Calculated properties

According to DFT-PBEsol, Y_Ta in 1T-TaS2 (space group P-3m1, #164) (1 in 9) (remark: doubtful: it includes the strain energy of another functional's geometry) has a substitution energy E_sub of -0.95 eV.
At the r²SCAN-L level, Ge_Si in TaNiSi (space group R-3m, #166) (1 in 8) (remark: doubtful: it includes the strain energy of another functional's geometry) shows a substitution energy E_sub of 0.40 eV.
According to PET-MAD-S 1.6 (machine-learned potential), Sn_Al in FeSi-type PdAl (1 in 16) has a substitution energy E_sub of 1.23 eV.
At the DFT-HSE06 level, B substituting for Zn in Sr3ZnPtO6 (space group #167) (1 in 4) shows a substitution energy E_sub of 1.15 eV.